Task: estimate the r²SCAN result for LuHf2Ta4N8 [Cmcm].
Answer: total magnetic moment per atom 0.00 Bohr magnetons per atom